{"formula": "orthorhombic MoPtCo", "sg": "Cmmm, orthorhombic", "xc": "OFR2", "density of states within about 0.2 eV of the Fermi energy [states/eV per atom]": 1.125}
{"formula": "hexagonal ZrCoSi", "sg": "P63mc, hexagonal", "xc": "r2SCAN", "density of states within about 0.2 eV of the Fermi energy [states/eV per atom]": 0.774}
{"formula": "orthorhombic Os2Fe4GaSn", "sg": "Amm2, orthorhombic", "xc": "LDA", "density of states within about 0.2 eV of the Fermi energy [states/eV per atom]": 1.149, "spin polarization P close to the Fermi level [%]": -21.99, "maximum atom-resolved spin moment [Bohr magnetons]": 2.033}
{"formula": "tetragonal ScPt6Ag", "sg": "P4/mmm, tetragonal", "case": "-0.8% equibiaxial strain in (001)", "xc": "PBEsol", "density of states within about 0.2 eV of the Fermi energy [states/eV per atom]": 0.908, "energy relative to the unstrained structure [meV atom⁻¹]": 1.819, "mean in-plane stress (negative in compression) [GPa]": -2.437}
{"formula": "MnCo2Tl3", "sg": "P4/mmm", "xc": "PBEsol", "density of states within about 0.2 eV of the Fermi energy [states/eV per atom]": 0.928, "spin polarization P close to the Fermi level [%]": -35.11, "polycrystalline shear modulus in the Voigt-Reuss-Hill approximation [GPa]": 30.94, "Young's modulus E in the Hill approximation [GPa]": 83.57, "stiffness matrix element C11 [GPa]": 128.0, "stiffness matrix element C12 [GPa]": 72.80}
{"formula": "cubic Ir7In", "sg": "Fm-3m, cubic", "xc": "WC", "remark": "doubtful", "density of states within about 0.2 eV of the Fermi energy [states/eV per atom]": 0.782}
{"formula": "RhSn", "sg": "Pnma", "case": "-1.2% biaxial strain in the (100) plane", "xc": "PBEsol", "density of states within about 0.2 eV of the Fermi energy [states/eV per atom]": 0.462, "energy relative to the unstrained structure [meV atom⁻¹]": 2.466, "mean in-plane stress (negative in compression) [GPa]": -1.689}
{"formula": "hexagonal Zr6NiSn2", "sg": "P-62m, hexagonal", "xc": "r2SCAN", "density of states within about 0.2 eV of the Fermi energy [states/eV per atom]": 0.889}
{"formula": "orthorhombic Ta3Ti2W3", "sg": "Immm, orthorhombic", "case": "uniaxial [001] strain of -1.6%", "xc": "vdW-DF-cx", "density of states within about 0.2 eV of the Fermi energy [states/eV per atom]": 1.104}
{"formula": "tetragonal Nb3Si2", "sg": "P4/mbm, tetragonal", "case": "+1.6% equibiaxial strain in (100)", "xc": "HSE06", "density of states within about 0.2 eV of the Fermi energy [states/eV per atom]": 0.447}
{"formula": "hexagonal Lu6NiIn2", "sg": "P-62m, hexagonal", "xc": "PBEsol", "density of states within about 0.2 eV of the Fermi energy [states/eV per atom]": 1.144}
{"formula": "Ti4CoAg", "sg": "P4/mmm", "xc": "mBEEF", "density of states within about 0.2 eV of the Fermi energy [states/eV per atom]": 0.587, "spin polarization P close to the Fermi level [%]": 5.65, "maximum atom-resolved spin moment [Bohr magnetons]": 1.191}
{"formula": "EuPtAl2", "sg": "Cmcm", "xc": "r2SCAN", "density of states within about 0.2 eV of the Fermi energy [states/eV per atom]": 1.144, "spin polarization P close to the Fermi level [%]": 63.67, "polycrystalline shear modulus in the Voigt-Reuss-Hill approximation [GPa]": 41.38, "Young's modulus E in the Hill approximation [GPa]": 103.0, "maximum atom-resolved spin moment [Bohr magnetons]": 6.832, "Hill-averaged Poisson ratio": 0.244}
{"formula": "rhombohedral TiSe2", "sg": "R-3m, rhombohedral", "case": "+2.4% equibiaxial strain in (0001)", "xc": "SOGGA", "remark": "doubtful: the average over energy may be far from the value at the Fermi level itself, and can even change the other way", "density of states within about 0.2 eV of the Fermi energy [states/eV per atom]": 0.312}
{"formula": "tetragonal TiPt8", "sg": "I4/mmm, tetragonal", "case": "uniaxial [110] strain of -3%", "xc": "PBEsol", "density of states within about 0.2 eV of the Fermi energy [states/eV per atom]": 0.908, "energy relative to the unstrained structure [meV atom⁻¹]": 8.520, "axial stress under uniaxial loading (tensile positive) [GPa]": -5.898}
{"formula": "tetragonal WGe2", "sg": "I4/mmm, tetragonal", "case": "under biaxial strain of +3.6% in the (001) plane, other dimensions fixed", "xc": "LAK", "density of states within about 0.2 eV of the Fermi energy [states/eV per atom]": 0.157, "mean magnitude of the group velocity on the Fermi surface [10⁵ m/s]": 4.200, "energy relative to the unstrained structure [meV atom⁻¹]": 51.30, "mean in-plane stress (negative in compression) [GPa]": 13.57}
{"formula": "Cu3Au-type VPt3", "xc": "LDA", "density of states within about 0.2 eV of the Fermi energy [states/eV per atom]": 1.085, "spin polarization P close to the Fermi level [%]": 74.73, "maximum atom-resolved spin moment [Bohr magnetons]": 1.262, "observed": "VPt3 (phase not stated): ordered moment = 1 μB (for V, 1.7 K, atomically ordered)"}
{"formula": "Mg3VNi4", "sg": "R-3m", "xc": "PBEsol", "density of states within about 0.2 eV of the Fermi energy [states/eV per atom]": 0.798}
{"formula": "cubic VCrMnGe", "sg": "F-43m, cubic", "case": "uniaxially strained by -3.6% along [110], zero transverse strain", "xc": "r2SCAN", "remark": "doubtful", "density of states within about 0.2 eV of the Fermi energy [states/eV per atom]": 0.535, "mean magnitude of the group velocity on the Fermi surface [10⁵ m/s]": 2.468, "spin polarization P close to the Fermi level [%]": -99.28, "maximum atom-resolved spin moment [Bohr magnetons]": 1.778, "energy relative to the unstrained structure [meV atom⁻¹]": 18.53, "axial stress under uniaxial loading (tensile positive) [GPa]": -13.66}
{"formula": "tetragonal CuMo8", "sg": "I4/mmm, tetragonal", "xc": "HSE06", "density of states within about 0.2 eV of the Fermi energy [states/eV per atom]": 0.585}
{"formula": "tetragonal Sr2Zn3Al5", "sg": "P-4m2, tetragonal", "case": "+1.5% equibiaxial strain in (110)", "xc": "r2SCAN-L", "remark": "doubtful", "density of states within about 0.2 eV of the Fermi energy [states/eV per atom]": 0.359}
{"formula": "CoPd3Ni", "sg": "Cm", "xc": "PBEsol", "density of states within about 0.2 eV of the Fermi energy [states/eV per atom]": 1.194, "spin polarization P close to the Fermi level [%]": -76.09, "maximum atom-resolved spin moment [Bohr magnetons]": 2.009}
{"formula": "TiMo5", "sg": "Cmmm", "xc": "LDA", "density of states within about 0.2 eV of the Fermi energy [states/eV per atom]": 0.488}
{"formula": "VSSe", "sg": "P63mc", "xc": "r2SCAN", "remark": "not the ground state; doubtful", "density of states within about 0.2 eV of the Fermi energy [states/eV per atom]": 0.813}
{"formula": "B19 MoRh", "sg": "Pmma", "case": "+2.4% uniaxial strain along [100]", "xc": "WC", "density of states within about 0.2 eV of the Fermi energy [states/eV per atom]": 0.788, "mean magnitude of the group velocity on the Fermi surface [10⁵ m/s]": 5.168}
{"formula": "rhombohedral HfCoSi", "sg": "R-3m, rhombohedral", "case": "at the lattice parameters of VCoSi", "xc": "r2SCAN", "density of states within about 0.2 eV of the Fermi energy [states/eV per atom]": 0.358, "polycrystalline shear modulus in the Voigt-Reuss-Hill approximation [GPa]": 93.11, "Young's modulus E in the Hill approximation [GPa]": 253.9, "stiffness matrix element C11 [GPa]": 420.9, "stiffness matrix element C12 [GPa]": 259.4, "stiffness matrix element C13 [GPa]": 268.8}
{"formula": "rhombohedral Mg2LuWO6", "sg": "R3, rhombohedral", "xc": "r2SCAN", "density of states within about 0.2 eV of the Fermi energy [states/eV per atom]": 0.774}
{"formula": "orthorhombic TiNbMo5", "sg": "Fmm2, orthorhombic", "xc": "r2SCAN+SOC", "density of states within about 0.2 eV of the Fermi energy [states/eV per atom]": 0.762}
{"formula": "rhombohedral In4SSe3Te2", "sg": "R3m, rhombohedral", "xc": "r2SCAN+rVV10", "density of states within about 0.2 eV of the Fermi energy [states/eV per atom]": 0.165}
{"formula": "tetragonal TiRuAl5", "sg": "P4/mmm, tetragonal", "xc": "PBEsol", "density of states within about 0.2 eV of the Fermi energy [states/eV per atom]": 0.420}
{"formula": "BiMnO3", "sg": "R3m", "xc": "r2SCAN", "density of states within about 0.2 eV of the Fermi energy [states/eV per atom]": 0.121, "spin polarization P close to the Fermi level [%]": 100, "maximum atom-resolved spin moment [Bohr magnetons]": 3.796, "observed": "BiMnO3 (monoclinic perovskite, C2): ordered moment = 3.2 μB (for Mn, 20 K, neutron powder diffraction)"}
{"formula": "tetragonal Fe4Pt4Ni", "sg": "I4/mmm, tetragonal", "case": "P = 8 GPa", "xc": "HSE06", "density of states within about 0.2 eV of the Fermi energy [states/eV per atom]": 0.409, "spin polarization P close to the Fermi level [%]": -44.74, "maximum atom-resolved spin moment [Bohr magnetons]": 3.434}